* BiScO4 (P2/c): HSE06 hybrid DFT calculated bandgap energy 2.62 eV
* Cs4Au3 (R-3m), (01-18) surface: r2SCAN+rVV10 vacuum work function 1.96 eV
* AsP$_3$S$_6$ (#2): HSE06+D3 calculated bandgap energy 2.93 eV
* Na$_2$Nb$_4$Mo$_2$O$_{17}$ (#150): HSE06 hybrid DFT atomic volume 14.5 Å^3/atom
* Li3Zn4GaAl2Si10S10 (C2/m): r2SCAN+rVV10 atomic volume 19.8 Å^3/atom
* BaLa$_2$GeSe$_2$ (#164): r2SCAN+rVV10 magnetization M 0.00 μB per atom
* SrTh13RuS13 (R3): r2SCAN+rVV10 magnetization M 0.00 μB per atom
* La$_4$Pt$_6$O$_{19}$ (310) (#197): r2SCAN meta-GGA surface energy per unit area 1.54 J m-2
* NaCa$_6$GdF$_{16}$ (#187): r2SCAN0 (remark: the magnetic order is undecided) magnetization M 0.29 μB per atom
* AgAu$_2$TaSe$_4$ (#111), H interstitial: r2SCAN+rVV10, against HSE06's band edges donor depth below E$_c$ 1.12 eV, acceptor level above the VBM 0.40 eV, trap depth of the deepest defect level, relative to the nearest band edge 0.40 eV, E$_f$(H_i⁺, E$_F$ = E$_{VBM}$) 1.36 eV
* Ac$_2$Al$_9$ (#63): r2SCAN meta-GGA rms Fermi velocity 5.71 10⁵ m/s, plasma frequency along the a axis 4.25 eV, plasma frequency along the b axis 2.24 eV, c-axis plasma energy ħω_p 4.71 eV
* Cu2BeSiTe4 (I-4): r2SCAN meta-GGA high-frequency dielectric constant ε$_∞$ (r2SCAN) 10.47
* GeSi19C20 (Pm), (010) surface: HSE06, as a correction to r2SCAN+rVV10 ionization potential from the HSE06 hybrid functional 6.14 eV, HSE06 electron affinity 3.04 eV
* MgPd$_2$Pb (#139): r2SCAN meta-GGA atomic volume 17.8 Å^3/atom
* Cu24Al7Sb (Pm-3m), (110) surface: r2SCAN meta-GGA surface energy per unit area 1.56 J m-2
* Y3Zr2PbSn2 (Cmcm), (100) surface: r2SCAN meta-GGA surface energy per unit area 1.22 J m-2